First-principles data

According to r²SCAN+rVV10, HNEt2 adsorbed on bare cubic TaN(100), distorted (coverage 0.65 per nm², intact) (remark: the thin slab distorts; the surface is metastable, as it has a lower form) has a shortest bond from adsorbate N to surface Ta of 2.37 Å, a largest change in C-N bond length on adsorption of 0.034 Å and a largest change in C-H bond length on adsorption of -0.015 Å.
At the harmonic transition-state theory on optB88-vdW//rev-vdW-DF2 level, the reaction CH3CH2CH2C* → CH3CH2CHC* + H* on Si-terminated ZrSi2(021) (axes c < a < b) (remark: the same calculation in rev-vdW-DF2 missed its lab check on barriers) shows a log10 of the forward rate constant in s⁻¹ (200 °C) of 5.7, a log10 of the forward rate constant in s⁻¹ (300 °C) of 6.9, a log10 of the forward rate constant in s⁻¹ (400 °C) of 7.7 and a log10 of the backward rate constant in s⁻¹ (300 °C, per site at unit coverages) of 6.5.
At the r²SCAN ΔSCF on r²SCAN+rVV10 geometries level, a Nb atom (in C16H41N4Nb; bonded to 4 N, and to O of the surface) of reacted Nb(NtBu)(NEt2)3 (turned into C16H41N4Nb (with H2 from the slab, on O)) on α-cristobalite SiO2(101) surface with 4.9 single silanol groups per nm² (coverage 0.61 per nm²) (remark: not checked against measurements; other products may be lower; less sure for a transition metal in a compound) shows a core-level Nb 3d5/2 binding-energy shift (relative to Nb bonded to 4 N in gaseous Nb(NtBu)(NEt2)3) of 1.70 eV, an initial-state part of the Nb 3d5/2 shift (relative to Nb bonded to 4 N in gaseous Nb(NtBu)(NEt2)3) of 2.21 eV and a final-state (screening) part of the Nb 3d5/2 shift (relative to Nb bonded to 4 N in gaseous Nb(NtBu)(NEt2)3) of -0.51 eV.
At the HSE06 level, N at an interstitial site (N_i) in cubic BAs (F-43m, no. 216) (charge -1) (remark: from a small supercell, whose images affect the defect strongly; rough, as an atom is too loosely held to be harmonic; rough, as it relaxed to another structure than r2SCAN's; that move may be an artifact of one k-point; rough, as its distortion may be an artifact of one k-point) shows a stretching force constant between N and B (the nearest B) of 33.4 eV/Å², a stretching force constant between N and As (the nearest As) of 29.2 eV/Å², a stretching force constant between N and As (the 2nd nearest As) of 2.9 eV/Å² and a stretching force constant between N and B (the 2nd nearest B) of 2.2 eV/Å².
According to r²SCAN ΔSCF on r²SCAN+rVV10 geometries, an F atom (in CHF2; bonded to C; accepting 2 H bonds from N; one of 2 alike) of reacted CF2 (turned into CHF2 (with H from the slab, on N)) on NH2/NH3-terminated AlN(0001) (3:1, one adsorbate on each top Al atom) (coverage 1.00 per nm²) (remark: not checked against measurements; the slab has an unscreened polarization field; other products may be lower) has a core-level F 1s binding-energy shift (relative to F bonded to C in gaseous CF2) of -5.14 eV, an initial-state part of the F 1s shift (relative to F bonded to C in gaseous CF2) of -3.09 eV and a final-state (screening) part of the F 1s shift (relative to F bonded to C in gaseous CF2) of -2.05 eV.
At the r2SCAN level, wurtzite GaN co-doped with Mg (16.7% of cation sites) and Nb (8.33% of cation sites) (stress-free, one quasi-random Ga36Mg8Nb4N48 cell, lowest unconstrained path found for polarization reversal in 48 formula units) (remark: not checked against measurements) shows a switching barrier of 95.6 meV per formula unit.
At the r²SCAN+rVV10 level, the reaction Si-CH3 + H2O → Si-OH + CH4 of one molecule with one Si-CH3 bond in organosilicate glass (SiCOH) with CH3/Si = 2/3 (Si27C18O45H54 model) (at one 1.84 Å bond picked for a low product, with the attacked Si bonded to 3 O and 1 C, and the leaving C to 3 H and 1 Si at angles of 107°, 112° and 113° to the bond, in the product) (remark: the glass is a bond-switching model) shows a distance from the attacked Si to the molecule's O of 1.62 Å.
According to PBEsol with a finer k-mesh on r²SCAN+rVV10 geometries, the short-circuited Mo(110)/Pca2_1-HfO2(001)/Mo(110) heterostructure (8 cation planes thick, bcc Mo strained to fit the film, abrupt single-domain model, polarization counted from cubic fluorite) (remark: the same calculation in r2SCAN+rVV10 missed its lab check; includes any change in the interface's bonding) has a change in the electron barrier on polarization switching (pointing away from the electrode minus toward it) of -0.24 eV.
At the ωB97M-V//r²SCAN+rVV10 level, the reaction Hf(CO)2* + 4 F* → Hf vacancy + HfF4(CO)2(g) at a top Hf atom (originally bonded to 6 F) on HfF4(100) (1.52 nm² cell) (remark: not checked against measurements) shows a desorption energy of the etch product of 3.93 eV.
At the PBEsol ΔSCF on r²SCAN+rVV10 geometries level, a C atom (in a molecule with no bond to the surface; bonded to H, O and 2 C) of intact adsorbed iPrOH on (2×1)-reconstructed Si(100) surface with one Si–OH and one Si–H per dimer, all Si–OH on the same side of the row (coverage 0.85 per nm²) (remark: not checked against measurements) shows a core-level C 1s binding-energy shift (relative to C bonded to H, O and 2 C in gaseous iPrOH) of -1.36 eV.
At the harmonic transition-state theory on r²SCAN+rVV10//rev-vdW-DF2 level, the surface reaction CH3CH(CH3)N* + O* ⟶ CH3C(CH3)N* + OH* on the Ni(111) slab (remark: the same calculation in rev-vdW-DF2 missed its lab check on barriers) shows a log10 of the forward rate constant in s⁻¹ (200 °C, per site at unit coverages) of 2.3, a log10 of the forward rate constant in s⁻¹ (300 °C, per site at unit coverages) of 4.2, a log10 of the forward rate constant in s⁻¹ (400 °C, per site at unit coverages) of 5.6 and a log10 of the backward rate constant in s⁻¹ (300 °C, per site at unit coverages) of 1.6.
According to HSE06-D3(BJ)//r²SCAN+rVV10, the etch step (*Ge)SiCl3 → *GeCl + SiCl2(g) (SiCl2 leaving; once the site has reacted with 2 HCl) on Si0.5Ge0.5(100)-(2×1), with one Cl on each dimer atom (at the Si that starts bonded to Cl at 2.03, Cl at 2.03, Cl at 2.04 and Ge at 2.43 Å, whose 2.03 Å bond breaks, whose 2.43 Å bond breaks, 1.22 nm² cell) (remark: includes the strain of a crowded layer; its k-points omit Γ, so the gap may be too wide; one random arrangement of the alloy) has a calculated gap of the thin slab with its surface states (before the step) of 2.01 eV, a highest occupied level of the slab (before the step, relative to vacuum) of -6.57 eV, a lowest unoccupied level of the slab (before the step, relative to vacuum) of -4.56 eV and a calculated gap of the thin slab with its surface states (at the transition state) of 1.21 eV.